{"formula": "Mg6In2Ga", "sg": "P-62m", "case": "neutral Mg vacancy (13-fold site), 27-atom cell", "xc": "vdW-DF-cx", "density of states within about 0.4 eV of the Fermi level [states/eV per atom]": 0.332}
{"formula": "ordered Ta₀.₅Nb₀.₅C", "sg": "No. 157", "case": "neutral Nbᵢ defect, 36-atom cell, μ_i = μ_i(pure element)", "xc": "PBEsol", "defect formation energy [eV]": 0.14}
{"formula": "YCuBC(100) slab", "sg": "No. 129", "case": "8.9 Å thin film", "xc": "HSE06", "remark": "doubtful: it includes the strain energy of another functional's geometry", "surface energy [J/m²]": 2.02}
{"formula": "ordered In₀.₂₅Ga₀.₂₅Al₀.₅P", "sg": "No. 17", "case": "neutral V_In defect, 32-atom cell, μ_i = μ_i(pure element)", "xc": "PET-OMat-S (machine-learned potential)", "defect formation energy [eV]": 4.03}
{"formula": "ordered Ga₀.₂₅Al₀.₇₅N", "sg": "No. 4", "case": "In_Ga defect, 1 out of 4", "xc": "LDA", "remark": "doubtful: it includes the strain energy of another functional's geometry", "substitution energy [eV]": 1.60}
{"formula": "NbNi2Al3", "sg": "P4/mmm", "case": "(110) surface, 4.0 Å film", "xc": "PBEsol", "surface energy [J/m²]": 1.92}
{"formula": "SnGeSi", "sg": "Imma", "case": "(010) surface, 6.3 Å film, hydrogen-capped", "xc": "LDA", "ionization potential [eV]": 4.12}
{"formula": "Sr2LuWO6", "sg": "C2/m", "case": "neutral Sr interstitial, 30-atom cell, from the pure elements", "xc": "r²SCAN", "remark": "doubtful: two programs disagree under PBEsol", "defect formation energy [eV]": 5.39}